We ran DFT-r2SCAN on a (001)-oriented surface of HgAuMn (P4/nmm) and found that its γ_surf is 0.8 J/m2. We ran DFT-r2SCAN on a (102)-oriented surface of La2NSe (P4/nmm) and found that its γ_surf is 0.6 J/m2. When the (221) surface of TlMoO3 (Pm-3m) is calculated with r2SCAN+rVV10, the γ_surf is 0.9 J/m2. When the (111) surface of TlAsO4 (Cmcm) is calculated with r2SCAN+rVV10 (remark: perhaps lowered by a distortion), the γ_surf is 0.8 J/m2. When a (11-20)-oriented surface of SnCa7Te8F48 (R3m) is calculated with DFT-r2SCAN (remark: perhaps lowered by a distortion), the γ_surf is 0.3 J/m2. We ran DFT-r2SCAN on a (10-11)-oriented surface of W6SrO12 (R-3) and found that its γ_surf is 0.8 J/m2. We ran DFT-PBEsol on a (001)-oriented surface of Ti6KN8 (P2_1/m) and found that its γ_surf is 0.4 J/m2. We ran DFT-r2SCAN on a (40-3)-oriented surface of Zr3Mg2N5 (C2/m) and found that its γ_surf is 1.3 J/m2. When a (100)-oriented surface of Sn2Ni20GeB6 (Fm-3m) (no spin) is calculated with DFT-r2SCAN, the γ_surf is 2.2 J/m2. We ran r2SCAN+rVV10 on the (010) surface of Hg2In4Sn2SeS11 (C2/m) and found that its γ_surf is 0.5 J/m2. We ran DFT-r2SCAN on the (110) surface of Au4Al3 (I4/mmm) and found that its γ_surf is 0.6 J/m2. We ran DFT-r2SCAN on a (331)-oriented surface of Y2Po2O7 (Fd-3m) (remark: perhaps lowered by a distortion) and found that its γ_surf is 0.5 J/m2. When the (110) surface of PbBi2O4 (C2/m) is calculated with r2SCAN+rVV10 (remark: perhaps lowered by a distortion), the γ_surf is 0.2 J/m2. When a (110)-oriented surface of TiGe23N32 (C2/m) is calculated with DFT-r2SCAN, the γ_surf is 2.1 J/m2. When the (110) surface of RhPt6Ge (Fm-3m) is calculated with DFT-r2SCAN, the γ_surf is 1.7 J/m2. We ran DFT-r2SCAN on a (3-1-21)-oriented surface of W6ZnO12 (R-3) and found that its γ_surf is 1.6 J/m2. We ran DFT-r2SCAN on a (100)-oriented surface of Ga4Fe (Im-3m) and found that its γ_surf is 1.3 J/m2. We ran DFT-r2SCAN on a (100)-oriented surface of In16PbSe7S16 (P1) (remark: may be polar) and found that its γ_surf is 0.4 J/m2. When a (111)-oriented surface of FeTaAs (F-43m) (no spin) is calculated with DFT-r2SCAN (remark: may be polar), the γ_surf is 2.3 J/m2. We ran DFT-r2SCAN on a (2-1-13)-oriented surface of ScLaSrSiO6 (R3) and found that its γ_surf is 1.2 J/m2. We ran r2SCAN+rVV10 on a (0001)-oriented surface of Y3CsS4 (R-3m) (another cut) and found that its γ_surf is 0.8 J/m2. When a (11-1)-oriented surface of Ta4Ir4Sr7NaO24 (P1) is calculated with DFT-r2SCAN, the γ_surf is 1.5 J/m2. We ran DFT-r2SCAN on a (20-21)-oriented surface of MAX-phase GaV2C and found that its γ_surf is 2.2 J/m2. We ran r2SCAN+rVV10 on a (100)-oriented surface of Hg4Mg3Si3S13 (P-43n) (remark: perhaps lowered by a distortion) and found that its γ_surf is 0.3 J/m2. When a (100)-oriented surface of Ga3InS6 (Pc) is calculated with r2SCAN+rVV10 (remark: may be polar), the γ_surf is 0.7 J/m2. When a (100)-oriented surface of GaSeI (I4_1/a) is calculated with DFT-r2SCAN, the γ_surf is 0.0 J/m2. When a (110)-oriented surface of chalcopyrite AlGaAs2 (I-42d) is calculated with DFT-r2SCAN, the γ_surf is 0.8 J/m2. We ran DFT-r2SCAN on the (001) surface of TiPdAg2 (P2/m) and found that its γ_surf is 0.9 J/m2. We ran r2SCAN+rVV10 on a (0001)-oriented surface of La2O3 (R-3c) and found that its γ_surf is 1.2 J/m2. When the (101) surface of PtSbAs (Pnma) is calculated with DFT (LDA), the γ_surf is 0.9 J/m2. We ran DFT-r2SCAN on a (110)-oriented surface of alpha-ZrSi (Pnma) and found that its γ_surf is 1.8 J/m2. We ran DFT-r2SCAN on the (211) surface of V3WNi2N (Fd-3m) (no spin) and found that its γ_surf is 2.9 J/m2.